Computed values

Within HSE06-D3(BJ)//r2SCAN+rVV10 with a CCSD(T) cluster correction, the etch step (*O)SiF3 + HF(g) → *OH + SiF4(g) (HF breaking the last Si-O back bond; once the site has reacted with 2 HF) on a-SiO₂ with a surface fluorine concentration of 4.1 at./nm² (Si center with bond distances of 1.56, 1.57 and 1.57 Å to F and 1.60 Å to O before reaction, 1.60 Å bond cleaved, 1.45 nm² simulation cell) (remark: not checked against measurements; one patch of a glass that a learned potential made; one site of one small amorphous model; the surface is metastable, as it has a lower form) is found to have a reactant adsorption energy (negative if bound) of -0.34 eV, an E(separated products) − E(separated reactants) of 0.02 eV, an energy of the adsorbed products relative to the separated reactants of -0.32 eV and an E_des of the gaseous product of 0.34 eV.